formula & space group & system & method & remark & result \\
\hline
the Au adatom on Al-terminated fluorite AuAl2(111) & - & ideal cut, lowest-energy termination & DFT-r2SCAN & not checked against measurements; this ideal face wouldn't be stable in equilibrium & effective formation energy (against the bulk, stoichiometric crystal at 300 °C) 0.27 eV \\
Al vacancy on Al-terminated D023 Al3Zr(110) & - & bulk-terminated, minimum-surface-energy termination & RPBE & not checked against measurements & effective formation energy (against the bulk, stoichiometric crystal at 300 °C) 0.61 eV \\
Al adatom on the Al-terminated C15 Al2Sc(111) surface & - & bulk-terminated, minimum-surface-energy termination & DFT-r2SCAN & not checked against measurements; uses lower magnetic states in which it wasn't relaxed & effective formation energy (against the bulk, stoichiometric crystal at 300 °C) 0.83 eV \\
the Al vacancy on Al-terminated CsCl-type RhAl(100) & - & ideal cut, lowest-energy termination & DFT-PBEsol & not checked against measurements; this ideal face wouldn't be stable in equilibrium & effective formation energy (against the bulk, stoichiometric crystal at 300 °C) -1.07 eV \\
Si vacancy on the Si-terminated C40-TaSi2(10-12) surface & - & bulk-terminated, minimum-surface-energy termination & DFT-PBEsol & not checked against measurements; uses lower magnetic states in which it wasn't relaxed; this ideal face wouldn't be stable in equilibrium & effective formation energy (against the bulk, stoichiometric crystal at 300 °C) 0.85 eV \\
W vacancy on Si-terminated W5Si3-type W5Si3(100) & - & bulk-terminated, minimum-surface-energy termination & RPBE & not checked against measurements; uses lower magnetic states in which it wasn't relaxed & effective formation energy (against the bulk, stoichiometric crystal at 300 °C) 0.45 eV \\
Zr adatom on ZrAl(001) (CrB-type, Al/Zr-terminated) & - & unreconstructed & RPBE & not checked against measurements; its lowest form is Zr on Al's site plus Al adatom; uses lower magnetic states in which it wasn't relaxed; this ideal face wouldn't be stable in equilibrium & effective formation energy (against the bulk, stoichiometric crystal at 300 °C) -0.06 eV \\
HfSi2 & Cmcm & Hf on Si's site paired with one Si vacancy & DFT-PBEsol & the same calculation in r2SCAN missed its lab check on diffusion in compounds & effective formation energy (stoichiometric crystal at 300 °C) 3.85 eV \\
Al vacancy on Al/Y-terminated D019 Al3Y(10-10) & - & bulk-terminated, minimum-surface-energy termination & DFT-r2SCAN & not checked against measurements & effective formation energy (against the bulk, stoichiometric crystal at 300 °C) 1.25 eV \\
surface Si vacancy on Si/Ti-terminated TiSi(101) (FeB structure) & - & bulk-terminated, minimum-surface-energy termination & RPBE & not checked against measurements & effective formation energy (against the bulk, stoichiometric crystal at 300 °C) 0.41 eV \\
Al vacancy on Al/Pt-terminated fluorite PtAl2(110) & - & unreconstructed & DFT-r2SCAN & not checked against measurements; this ideal face wouldn't be stable in equilibrium & effective formation energy (against the bulk, stoichiometric crystal at 300 °C) 1.05 eV \\
Si adatom on RhSi(010) (MnP-type, Rh/Si-terminated) & - & unreconstructed & DFT-PBEsol & not checked against measurements & effective formation energy (against the bulk, stoichiometric crystal at 300 °C) 0.39 eV \\
Si vacancy on CrB-structured LuSi(010) with Lu termination & - & bulk-terminated, minimum-surface-energy termination & RPBE & not checked against measurements; uses lower magnetic states in which it wasn't relaxed; this ideal face wouldn't be stable in equilibrium & effective formation energy (against the bulk, stoichiometric crystal at 300 °C) 1.44 eV \\
Al2Lu & Fd-3m & Lu_Al-V_Al pair & DFT-r2SCAN & this method missed its lab check on diffusion in compounds & effective formation energy (stoichiometric crystal at 300 °C) 3.00 eV \\
Al vacancy on Al/Cu-terminated D513 Cu2Al3(11-20) & - & unreconstructed & RPBE & not checked against measurements; this ideal face wouldn't be stable in equilibrium & effective formation energy (against the bulk, stoichiometric crystal at 300 °C) 0.57 eV \\
NiSi2 & Fm-3m & nickel monovacancy & DFT-r2SCAN & this method missed its lab check on diffusion in compounds; which defect holds an off-stoichiometry is unsure & effective formation energy (stoichiometric crystal at 300 °C) 0.61 eV \\